At the r2SCAN+U level, U2O2Cl4F [Cmmm, orthorhombic] shows a Bader partial charge averaged over U sites of 2.73 e, a Bader partial charge averaged over O sites of -1.11 e, a Bader partial charge averaged over Cl sites of -0.62 e and a Bader partial charge averaged over F sites of -0.75 e.
According to DFT (r2SCAN), Y6CO3N2 [C2/m, monoclinic] has a Bader partial charge averaged over Y sites of 1.85 e, a Bader partial charge averaged over C sites of -2.35 e, a Bader partial charge averaged over O sites of -1.56 e and a Bader partial charge averaged over N sites of -2.03 e.
According to r2SCAN+rVV10, Ca3PdBi3 [C2/m, monoclinic] has a Bader partial charge averaged over Ca sites of 1.37 e, a Bader partial charge averaged over Pd sites of -0.83 e and a Bader partial charge averaged over Bi sites of -1.10 e.
According to DFT (r2SCAN), La3Al2Ge4 [C2/m] has a Bader partial charge averaged over La sites of 1.34 e, a Bader partial charge averaged over Al sites of 1.22 e and a Bader partial charge averaged over Ge sites of -1.61 e.
At the r2SCAN+U level, TiVO3 [R-3, rhombohedral] shows a Bader partial charge averaged over Ti sites of 2.30 e, a Bader partial charge averaged over V sites of 1.63 e and a Bader partial charge averaged over O sites of -1.31 e.
At the r2SCAN+rVV10 level, IrTe2 [C2] shows a Bader partial charge averaged over Ir sites of -0.41 e and a Bader partial charge averaged over Te sites of 0.20 e.
At the DFT (r2SCAN) level, Cu6ZnSn [P-6m2, hexagonal] shows a Bader partial charge averaged over Cu sites of -0.08 e, a Bader partial charge averaged over Zn sites of 0.23 e and a Bader partial charge averaged over Sn sites of 0.27 e.
At the r2SCAN+rVV10 level, La4GeAsN [Cmcm, orthorhombic] shows a Bader partial charge averaged over La sites of 1.41 e, a Bader partial charge averaged over Ge sites of -2.02 e, a Bader partial charge averaged over As sites of -1.86 e and a Bader partial charge averaged over N sites of -1.78 e.
According to r2SCAN+rVV10, La2RuSe [P4mm, tetragonal] has a Bader partial charge averaged over La sites of 1.38 e, a Bader partial charge averaged over Ru sites of -1.44 e and a Bader partial charge averaged over Se sites of -1.33 e.
According to DFT (r2SCAN), Ba4LaIn5 [P4/mmm, tetragonal] has a Bader partial charge averaged over Ba sites of 1.13 e, a Bader partial charge averaged over La sites of 1.22 e and a Bader partial charge averaged over In sites of -1.14 e.
According to DFT (r2SCAN), Co4AuAl5 [P4/mmm, tetragonal] has a Bader partial charge averaged over Co sites of -2.09 e, a Bader partial charge averaged over Au sites of -1.34 e and a Bader partial charge averaged over Al sites of 1.94 e.
According to DFT (r2SCAN), Sc3PdGa [Cmcm, orthorhombic] has a Bader partial charge averaged over Sc sites of 1.24 e, a Bader partial charge averaged over Pd sites of -1.93 e and a Bader partial charge averaged over Ga sites of -1.54 e.
According to DFT (r2SCAN), LuSc2Pd4Si4 [Immm, orthorhombic] has a Bader partial charge averaged over Lu sites of 1.72 e, a Bader partial charge averaged over Sc sites of 1.60 e, a Bader partial charge averaged over Pd sites of -0.93 e and a Bader partial charge averaged over Si sites of -0.30 e.
According to DFT (r2SCAN), Sc2CoCuC [P4/mmm, tetragonal] has a Bader partial charge averaged over Sc sites of 1.62 e, a Bader partial charge averaged over Co sites of -0.27 e, a Bader partial charge averaged over Cu sites of -1.25 e and a Bader partial charge averaged over C sites of -1.72 e.
At the DFT (r2SCAN) level, Ti6Ni5Cu [P-1, triclinic] shows a Bader partial charge averaged over Ti sites of 1.28 e, a Bader partial charge averaged over Ni sites of -1.32 e and a Bader partial charge averaged over Cu sites of -1.03 e.
According to r2SCAN+U, AcCuPuO6 [C2, monoclinic] has a Bader partial charge averaged over Cu sites of 1.23 e, a Bader partial charge averaged over Ac sites of 2.41 e, a Bader partial charge averaged over Pu sites of 2.74 e and a Bader partial charge averaged over O sites of -1.06 e.
At the r2SCAN+U level, YNi7O12 [Im-3, cubic] shows a Bader partial charge averaged over Y sites of 2.28 e, a Bader partial charge averaged over Ni sites of 1.47 e and a Bader partial charge averaged over O sites of -1.05 e.
At the DFT (r2SCAN) level, Sc4MgPd5 [P4/mmm, tetragonal] shows a Bader partial charge averaged over Sc sites of 1.60 e, a Bader partial charge averaged over Mg sites of 1.57 e and a Bader partial charge averaged over Pd sites of -1.60 e.
At the r2SCAN+rVV10 level, TiSiTe3 [R-3, rhombohedral] shows a Bader partial charge averaged over Ti sites of 1.45 e, a Bader partial charge averaged over Si sites of 0.67 e and a Bader partial charge averaged over Te sites of -0.71 e.
According to DFT (r2SCAN), La3Si2O8F [C2/c, monoclinic] has a Bader partial charge averaged over La sites of 2.27 e, a Bader partial charge averaged over Si sites of 3.30 e, a Bader partial charge averaged over O sites of -1.57 e and a Bader partial charge averaged over F sites of -0.83 e.
According to DFT (r2SCAN), MnCuGa [P6_3/mmc, hexagonal] has a Bader partial charge averaged over Mn sites of 0.62 e, a Bader partial charge averaged over Cu sites of -0.46 e and a Bader partial charge averaged over Ga sites of -0.16 e.
At the DFT (r2SCAN) level, HfNbSi2 [Pmc21] shows a Bader partial charge averaged over Hf sites of 1.42 e, a Bader partial charge averaged over Nb sites of 0.86 e and a Bader partial charge averaged over Si sites of -1.14 e.
According to DFT (r2SCAN), CoRu5Ir6 [Immm, orthorhombic] has a Bader partial charge averaged over Co sites of 0.49 e, a Bader partial charge averaged over Ru sites of 0.26 e and a Bader partial charge averaged over Ir sites of -0.30 e.
According to r2SCAN+rVV10, r-BN has a Bader partial charge averaged over B sites of 2.30 e and a Bader partial charge averaged over N sites of -2.30 e.
At the r2SCAN+rVV10 level, La4SbSeS2 [P2/m, monoclinic] shows a Bader partial charge averaged over La sites of 1.57 e, a Bader partial charge averaged over Sb sites of -1.66 e, a Bader partial charge averaged over Se sites of -1.45 e and a Bader partial charge averaged over S sites of -1.58 e.
At the DFT (r2SCAN) level, TiVMn2 [P4/mmm, tetragonal] shows a Bader partial charge averaged over Ti sites of 1.09 e, a Bader partial charge averaged over V sites of 0.62 e and a Bader partial charge averaged over Mn sites of -0.85 e.
At the DFT (r2SCAN) level, Hf2CoAs [P2_1/m, monoclinic] shows a Bader partial charge averaged over Hf sites of 1.52 e, a Bader partial charge averaged over Co sites of -1.51 e and a Bader partial charge averaged over As sites of -1.53 e.
According to r2SCAN+rVV10, Cs2Pb2Te2Se [C2/m, monoclinic] has a Bader partial charge averaged over Cs sites of 0.78 e, a Bader partial charge averaged over Pb sites of 0.65 e, a Bader partial charge averaged over Te sites of -0.90 e and a Bader partial charge averaged over Se sites of -1.07 e.
According to DFT (r2SCAN), MgRhPdCu [F-43m] has a Bader partial charge averaged over Mg sites of 1.59 e, a Bader partial charge averaged over Rh sites of -0.85 e, a Bader partial charge averaged over Pd sites of -0.82 e and a Bader partial charge averaged over Cu sites of 0.08 e.
At the DFT (r2SCAN) level, CaScH5 [C2/c, monoclinic] shows a Bader partial charge averaged over Ca sites of 1.52 e, a Bader partial charge averaged over Sc sites of 1.82 e and a Bader partial charge averaged over H sites of -0.67 e.
At the r2SCAN+U+rVV10 level, RbKCoBr4 [P2_1/m, monoclinic] shows a Bader partial charge averaged over Rb sites of 0.86 e, a Bader partial charge averaged over K sites of 0.85 e, a Bader partial charge averaged over Co sites of 1.06 e and a Bader partial charge averaged over Br sites of -0.69 e.
According to DFT (r2SCAN), ScCuP2 [P4/nmm] has a Bader partial charge averaged over Sc sites of 1.65 e, a Bader partial charge averaged over Cu sites of 0.19 e and a Bader partial charge averaged over P sites of -0.92 e.